Calculated properties

Task: estimate the PBEsol result for K4ZnPAs (R3m).
Answer: elastic modulus C33 44.09 GPa, elastic modulus C44 4.85 GPa, Hill-averaged Poisson ratio 0.294, isotropic aggregate VP 3.582 km s⁻¹, transverse sound velocity vt of the polycrystalline aggregate 1.936 km s⁻¹ and Debye temperature derived from elastic moduli 198.3 K